DFT results

Task: estimate the DFT (PBEsol) result for Nb3Co2Cu (P4/mmm).
Answer: K0 205 GPa